DFT results

[DFT (r2SCAN)] Sr2CuO2F (space group R-3m): Sr-site V_zz = 13.7 ×10²¹ V/m², EFG asymmetry parameter η at the Sr site = 0.00, Sr NQCC (absolute value) = 101 MHz, frequency of the uppermost Sr NQR line = 16.9 MHz, Cu-site V_zz = -9.77 ×10²¹ V/m², EFG asymmetry parameter η at the Cu site = 0.00
[r2SCAN+rVV10] SrSnOSe (space group Pnma, no. 62): O-site V_zz = 6.28 ×10²¹ V/m², EFG asymmetry parameter η at the O site = 0.00, O NQCC (absolute value) = 3.88 MHz, frequency of the uppermost O NQR line = 1.17 MHz, Se-site V_zz = -14.1 ×10²¹ V/m², EFG asymmetry parameter η at the Se site = 0.29